DFT results

Crystal  Space group  Case  Theory  Remark  Result
ordered Ba₀.₅Sr₀.₅TiO₃  P4/mmm  -  DFT (PBE)  doubtful  harmonic mean of the directional hole effective masses 1.171 m0
As₂Ga₃P  Imm2  -  GFN1-xTB (tight binding)  -  minimum optical phonon frequency ω_min at the Γ point (imaginary modes negative) 64.37 cm^-1
S₄VW  Cm  cell parameters taken from NbWS₄  optB88-vdW  -  density of states within about 0.2 eV of the Fermi energy 0.476 states/eV per atom
CaMgSeTe  R3m  -  revPBE+D3(BJ)  -  minimum optical phonon frequency ω_min at the Γ point (imaginary modes negative) 106.0 cm^-1
CoIr2  P-3m1  -  DFT (PBEsol)  -  volume per atom 13 A^3/atom
Mo₃N₇W₄  P6̄m2  P6̄m2-ordered, unlike-pair fraction 21%  DFT (PBEsol)  -  volume per atom 10 A^3/atom
ordered Sn₀.₅Ge₀.₅S₀.₅Se₀.₅  -  freestanding sheet, uniaxial strain of -1% parallel to the shortest primitive vector  DFT (PBEsol)  -  E_vac − E_VBM 4.6 eV
Ni₃Ru₇  Amm2  -  DFT (PBE)  -  heat of formation 0.1 eV atom⁻¹